Computed values

PBE gives the Mn_Zn defect in ordered Mg0.5Cd0.25Zn0.25S (I-42m) (+1.2% (001) epitaxial strain, dopant fraction 1/4) a substitution energy of 0.41 eV.
PBEsol gives the F_O defect (site 1 of 2) in ScAl3O6 (R3) (1 out of 24) a substitution energy of 2.75 eV.